Computed values

* chalcopyrite LiInSe₂, (110)-oriented surface, t_film = 6.3 Å: MACE-MPA-0 (machine-learned potential) surface energy 0.4 J m⁻²